{"formula": "HfCo₆Ge₆", "sg": "P6/mmm", "xc": "r2SCAN", "permittivity at 633 nm (ε1)": 7.0, "permittivity at 633 nm (ε2)": 17}
{"formula": "CmSI", "sg": "R3̄m", "xc": "r2SCAN+rVV10", "field gradient Vzz (S) [×10²¹ V/m²]": -0.70, "field gradient's asymmetry (S)": 0.00, "quadrupole coupling size (S) [MHz]": 1.17, "highest NQR line (S) [MHz]": 0.585, "field gradient Vzz (I) [×10²¹ V/m²]": -2.45, "field gradient's asymmetry (I)": 0.11}
{"formula": "Rb₃K₃Te₄Se₂", "sg": "P6̄2m", "xc": "r2SCAN+rVV10", "formation energy [eV/atom]": -1.03}
{"formula": "Co₂B", "sg": "I4/mcm", "measured": "density 8100 kg/m³", "xc": "r2SCAN", "shear modulus [GPa]": 133, "Young's modulus [GPa]": 344, "Poisson ratio": 0.29, "density [g/cm³]": 8.28, "hydrostatic bulk modulus [GPa]": 278, "universal anisotropy index": 0.13}
{"formula": "Pd₈GeBi₂", "sg": "Immm", "xc": "r2SCAN", "volume [Å³/atom]": 17.1}
{"formula": "Rb₃Ag₂CaCl₉", "sg": "P3̄m1", "xc": "HSE06", "calculated band gap [eV]": 0.00}
{"formula": "BaCu₆Ge₂", "sg": "P4/mmm", "xc": "r2SCAN", "plasma frequency [eV]": 4.99, "rms Fermi velocity [×10⁵ m/s]": 6.56, "resistivity times mean free path [×10⁻¹⁶ Ω m²]": 13.7, "lowest plasma frequency [eV]": 3.12, "highest plasma frequency [eV]": 5.70, "resistivity times mean free path along best axis [×10⁻¹⁶ Ω m²]": 10.6}
{"formula": "MoPd₂Pt", "sg": "I4/mmm", "xc": "r2SCAN", "unscreened plasma energy of free electrons [eV]": 5.32, "least unscreened plasma energy over polarisations [eV]": 3.34, "sunlight absorbed by an opaque piece [%]": 32, "daylight through a 10 nm film [%]": 8, "width of hyperbolic range [eV]": 0.00, "mean interband ε2 from 800 to 2500 nm": 48}
{"formula": "BaMg₂In", "sg": "P4/nmm", "xc": "r2SCAN", "colour CIELAB (L*)": 83, "colour CIELAB (a*)": 1, "colour CIELAB (b*)": 5, "colour CIELAB (C*)": 6}
{"formula": "LaMg₂AuIn", "sg": "I4mm", "xc": "r2SCAN", "states at the Fermi level [per eV per atom]": 0.80}
{"formula": "Rb₃TlRu₂O₈", "sg": "P3̄m1", "xc": "r2SCAN", "energy above hull [meV/atom]": 30, "cohesive energy [eV/atom]": 4.15, "density [g/cm³]": 4.72, "formation energy with spin-orbit coupling [eV/atom]": -1.309}
{"formula": "Y₃CuN", "sg": "Cmcm", "xc": "r2SCAN", "resistivity times mean free path along worst axis [×10⁻¹⁶ Ω m²]": 124, "spin polarisation of current [%]": 7}